WRuO$_{4}$ (Pmmm); PBEsol (remark: doubtful: the average over energy may be far from the value at the Fermi level itself, and can even change the other way); density of states N(E) averaged over approximately E$_{F}$ ± 0.4 eV: 0.502 states/eV per atom
In$_{2}$GaYN$_{4}$ (Pm), uniaxial [001] strain of +1%; GW (G₀W₀@PBE); computed minimum direct energy gap: 1.197 eV
Al$_{3}$NP$_{2}$ (I$\bar{4}$m2); SevenNet-l3i5 (machine-learned potential); second-order elastic constant C$_{44}$: 64.63 GPa; polycrystalline Poisson's ratio ν (Hill average): 0.295; theoretical Vickers hardness (H$_{v}$, empirical model): 6.618 GPa; longitudinal sound speed in the polycrystalline material: 7.533 km s⁻¹; transverse wave speed c$_{T}$ in a polycrystalline solid: 4.062 km s⁻¹; Debye temperature derived from elastic moduli: 531.9 K
ordered Ge$_{0.25}$Si$_{0.75}$O$_{2}$ (C2/m); PET-MAD-S 1.6 (machine-learned potential); cell volume per atom: 8 A^3/atom
Mg$_{3}$FeF$_{8}$ (Cmmm), shear strain of +1.8% between the [010] and [100] directions; LDA; net spin moment: 0.3 μB per atom
BaCu$_{3}$O$_{4}$ (Cmmm), +3% equibiaxial strain in (001); LDA; maximum first-shell O–neighbour separation r$_{max}$: 1.992 Å; strain perpendicular to the (001) plane: -3.513 %
NaMoC$_{3}$ (Pm$\bar{3}$m); PET-MAD-S 1.6 (machine-learned potential); lowest zone-center optical phonon frequency (negative if imaginary): 134.0 cm-1
VAu$_{2}$Cu (Fmmm); PBE; cell volume per atom: 16 A^3/atom